First-principles data

chalcopyrite ZnSiP2 in I-42d by r²SCANh → computed bandgap energy 2.04 eV [measured: band gap 2.08 eV (300 K, pseudodirect, reflectance spectra)]